DFT results

| Compound | System | Method | Remark | Substitution energy [eV] |
|---|---|---|---|---|
| polar orthorhombic ZrO2 | point defect Re_Zr, 1 in 8 | vdW-DF-cx | doubtful: it includes the strain energy of another functional's geometry | 8.10 |